| crystal | space group | case | functional | remark | result |
|---|---|---|---|---|---|
| formation of cyclo[CH2CH2CH2CH2CH2CH]* and H* from cyclo[CH2CH2CH2CH2CH2CH2]* on the Pt(111) facet | - | - | rev-vdW-DF2 | this method missed its lab check | activation barrier from the adsorbed reactant 0.66 eV; energy of the transition state relative to the gas-phase reactant -0.09 eV |
| gas-phase dissociation Zr(OMe)4(PH3) → Zr(OMe)4 + PH3 | - | - | PBE0-D3(BJ)//ωB97X-D3(BJ) | not checked against measurements | bond dissociation energy at 0 K 0.11 eV |
| C (carbon) | No. 227 | germanium–magnesium defect pair (Ge_C–Mg_C), net spin 1 μB at charge -1 and 0 μB at charge -2 | HSE06 | it has rearranged away from the named sites; the pair isn't bound at some charges; such values missed their lab check | relaxation energy (charge -1, from the geometry of charge -2) 0.37 eV; Huang Rhys factor (charge -1, from the geometry of charge -2) 6.0; effective phonon energy (charge -1, along the -1/-2 configuration coordinate) 61 meV; relaxation energy (charge -2, from the geometry of charge -1) 0.43 eV; Huang Rhys factor (charge -2, from the geometry of charge -1) 6.5; effective phonon energy (charge -2, along the -1/-2 configuration coordinate) 66 meV |
| gaseous AsH2(SiMe3) | - | name: (trimethylsilyl)arsine | G0W0@ωB97X-D3(BJ)//ωB97X-D3(BJ) | - | binding energy of occupied level 1 (counted from the highest, with levels of like energy grouped) 9.1 eV; binding energy of occupied level 2 (counted from the highest, with levels of like energy grouped) 10.6 eV; binding energy of occupied level 3 (counted from the highest, with levels of like energy grouped) 11.1 eV; binding energy of occupied level 4 (counted from the highest, with levels of like energy grouped) 11.4 eV; binding energy of occupied level 5 (counted from the highest, with levels of like energy grouped) 12.6 eV; binding energy of occupied level 6 (counted from the highest, with levels of like energy grouped) 13.7 eV |
| Ni2Al3 | No. 164 | Cr dissolved, rich limits set by the pure elements or spontaneous vacancies, ignoring other compounds | RPBE on r2SCAN geometries | the same calculation in r2SCAN missed its lab check; this route is in doubt | equilibrium activation energy of diffusion by Ni vacancies, from its most stable site (Ni-rich) 5.35 eV; equilibrium activation energy of diffusion by Al vacancies, from its most stable site (Ni-rich) 2.36 eV; equilibrium activation energy of diffusion by Ni vacancies, from its most stable site (Al-rich) 2.41 eV; equilibrium activation energy of diffusion by Al vacancies, from its most stable site (Al-rich) 4.38 eV |
| Ni(iPr-amd)2(ads) → Ni(CH3CH(CH2)NC(CH3)NCH(CH3)CH3)(iPr-amd)(ads) + H(ads) on CH3-precovered (2.4 per nm²) Al/Ni-terminated NiAl(110) | - | 1.64 nm² cell, iPr-amd: N,N'-diisopropylacetamidinate | harmonic transition-state theory on optB88-vdW//rev-vdW-DF2 | the same calculation in rev-vdW-DF2 missed its lab check on clean surfaces' barriers; DFT didn't follow the whole path; may be too fast, as any rise to the separated fragments isn't counted | log10 of the forward rate constant in s⁻¹ (200 °C) 3.5; log10 of the forward rate constant in s⁻¹ (300 °C) 5.3; log10 of the forward rate constant in s⁻¹ (400 °C) 6.5 |
| glassy Zr2Al2O7 | - | reaction Al-O + HCl → Al-Cl + H-O of one molecule with one Al-O bond, at one 1.83 Å bond picked for a low product, with the attacked Al bonded to 5 O, and the leaving O to 2 Al and 1 Zr at angles of 111° and 127° to the bond | rev-vdW-DF2 on r2SCAN+rVV10 geometries | the same calculation in r2SCAN+rVV10 missed its lab check on reaction energies; a learned potential made the glass; other bonds change too; the search is unsure in glasses with a metal; the molecule splits at another bond first; the attacked bond doesn't fully break | reaction energy (from the free gas and the empty glass, negative if favourable) 0.15 eV |
| HfZrO4 (HZO) | No. 7 | lanthanum–nitrogen defect pair (La_Zr–N_O), polar orthorhombic phase, Hf and Zr in alternate (001) planes, charge 0, at a 3-fold site of O, C1 symmetry, local vibrational mode: the only one, mainly a stretch of O-N | HSE06 at r2SCAN's lattice | its lab check passed, but had no case like this; may lie within the host's longitudinal optical band | harmonic wavenumber 858 cm-1 |
| Mo (molybdenum) | No. 229 | Cu-F complex (substitutional Cu and off-center substitutional F on two Mo sites), 108-site supercell, 2.58 Å apart, on lattice sites 2.73 Å apart, sharing 1 host neighbour, F beside 4 Mo | RPBE on rescaled r2SCAN geometries | the same calculation in r2SCAN missed its lab check on indium's pairs in Cu and Ag; may include binding to the vacancy beside F; the interaction reaches far, so further shells and periodic images may matter | binding energy (positive if they attract) 0.507 eV |
| rutile (titanium dioxide) | - | iron substituting for titanium (Fe_Ti), charge -1, spin 5/2, about D2h symmetry, nucleus: Ti with 6 O at 1.90 to 2.05 Å, 3.51 Å from the atom with the most spin, mean of 4 alike | DD-PBE0 on HSE06 geometries | - | net spin on the atom (in its Voronoi cell) 0.015 electrons |
| polar orthorhombic ZrO2 (space group 29) with cation-site Er at 6.25% and compensating O vacancies on 1.56% of the O sublattice | - | (001) film at -2% biaxial strain, one quasi-random Zr30Er2O63 cell, uniform polarization reversal through the tetragonal structure | r2SCAN | not checked against measurements | switching barrier 31.8 meV per formula unit; energy of the reversed state relative to the start, with the dopants left in place 14.3 meV per formula unit; spontaneous polarization (half the charge switched along c) 52.7 μC/cm² |
| atomic chlorine on Ta(110) | - | 1.6 Cl atoms/nm², most stable site | rev-vdW-DF2 | - | largest displacement of a host atom 0.09 Å; strain energy of the host lattice 0.10 eV |
| bare W(110) substrate | - | ordered monolayer of the carboxylic acid C7H5F9O2 (R-COOH → RCOO* + ½ H2, R = 1H,1H,2H,2H-perfluorohexyl), 3.54 molecules per nm², 1 per cell | r2SCAN+rVV10 on rev-vdW-DF2 geometries | this kind of calculation missed its lab check; such changes were mostly too negative; a carboxylate has bent over, and binds through its carbon too | change in work function on coating 0.70 eV |
| amorphous In-Zn oxide (In:Zn = 2:1) | - | In atom (neighbours O at 2.09, 2.10, 2.11, 2.17 and 2.48 Å; H at 1.87 Å; nearest metal Zn at 3.21 Å; 1.87 Å from the defect) at an O vacancy holding two H (charge 0; as two H on metals; the missing O was bonded to 3 In and 1 Zn; nearest metals In at 2.0 Å, In at 2.1 Å, In at 2.4 Å, Zn at 2.7 Å and In at 3.3 Å) | r2SCAN | such values missed their lab check, which had only other elements; a learned potential made the glass | quadrupole coupling C_Q of ¹¹⁵In 210 MHz; field-gradient asymmetry η 0.61 |
| glassy InGaZnO4 | - | reaction In-O + HBr → In-Br + H-O of one molecule with one In-O bond, at one 2.19 Å bond picked as typical, with the attacked In bonded to 6 O, and the leaving O to 4 In at angles of 108°, 112° and 139° to the bond, before the molecule comes | r2SCAN+rVV10 | a learned potential made the glass | Bader charge of the attacked In 1.96 e; Bader charge of the leaving O -1.28 e |
| H-terminated Si(100)-(2×1) (one H per dimer atom) | - | intact adsorbed NH2, coverage 0.85 per nm² | r2SCAN on r2SCAN+rVV10 geometries | at best metastable, as a reacted form is lower; a bond of the surface opens | shift of the vacuum level by the adsorbate (relative to the adsorbate-free surface) -0.25 eV |